DFT results

At the r²SCAN level, Hf2Cd in I4/mmm shows an average partial charge on hafnium by Bader partitioning of 0.48 e and an average partial charge on cadmium by Bader partitioning of -0.77 e.

At the r²SCAN+rVV10 level, TlBiGeS3 in P2_1/m shows an average partial charge on thallium by Bader partitioning of 0.63 e, an average partial charge on bismuth by Bader partitioning of 1.37 e, an average partial charge on germanium by Bader partitioning of 0.74 e and an average partial charge on sulfur by Bader partitioning of -0.91 e.

At the r²SCAN level, Zr5Au3 in P4/mmm shows an average partial charge on gold by Bader partitioning of -1.56 e.

At the r²SCAN level, Sr3CaMn2O5S2 in I-4m2 shows an average partial charge on strontium by Bader partitioning of 1.58 e, an average partial charge on calcium by Bader partitioning of 1.47 e, an average partial charge on manganese by Bader partitioning of 1.71 e, an average partial charge on oxygen by Bader partitioning of -1.32 e and an average partial charge on sulfur by Bader partitioning of -1.50 e.

At the r²SCAN level, Sc3Ru2PdGa3 in P-62m shows an average partial charge on scandium by Bader partitioning of 1.54 e, an average partial charge on ruthenium by Bader partitioning of -1.54 e, an average partial charge on palladium by Bader partitioning of -1.13 e and an average partial charge on gallium by Bader partitioning of -0.14 e.

At the r²SCAN level, Ba2Pt4AuIn3 in P-4m2 shows an average partial charge on barium by Bader partitioning of 1.36 e, an average partial charge on platinum by Bader partitioning of -1.02 e, an average partial charge on gold by Bader partitioning of -0.43 e and an average partial charge on indium by Bader partitioning of 0.59 e.

According to r²SCAN, HfFeIrIn in F-43m has an average partial charge on hafnium by Bader partitioning of 1.60 e, an average partial charge on iron by Bader partitioning of -0.12 e, an average partial charge on iridium by Bader partitioning of -1.80 e and an average partial charge on indium by Bader partitioning of 0.32 e.

According to r²SCAN, CrRu2 in Cm has an average partial charge on chromium by Bader partitioning of 0.70 e and an average partial charge on ruthenium by Bader partitioning of -0.35 e.

At the r²SCAN level, YMn2CP in Cmcm shows an average partial charge on yttrium by Bader partitioning of 1.85 e, an average partial charge on manganese by Bader partitioning of 0.64 e, an average partial charge on carbon by Bader partitioning of -1.71 e and an average partial charge on phosphorus by Bader partitioning of -1.43 e.

At the r²SCAN+rVV10 level, La4As2Cl3 in P-3m1 shows an average partial charge on lanthanum by Bader partitioning of 1.58 e, an average partial charge on arsenic by Bader partitioning of -1.85 e and an average partial charge on chlorine by Bader partitioning of -0.87 e.

At the r²SCAN+rVV10 level, C5H12GaN in P21/c shows an average partial charge on nitrogen by Bader partitioning of -1.26 e, an average partial charge on hydrogen by Bader partitioning of -0.06 e, an average partial charge on gallium by Bader partitioning of 1.33 e and an average partial charge on carbon by Bader partitioning of 0.14 e.

At the r²SCAN+rVV10 level, BaPb5S6 in C2/m shows an average partial charge on barium by Bader partitioning of 1.45 e, an average partial charge on lead by Bader partitioning of 1.05 e and an average partial charge on sulfur by Bader partitioning of -1.11 e.